Simulation summary

Crystal, Space group, Functional, Calculated energy gap [eV]
NaAg3Bi2O6, "C2, No. 5", hybrid DFT (HSE06), 2.2